Computed values

According to rev-vdW-DF2, Th2Pd (I4/mcm) has a density ρ of 12.04 g/cm3, an E_hull (compound itself excluded from the hull) of -7 meV per atom and a DOS(EF) of 1.17 per eV per atom.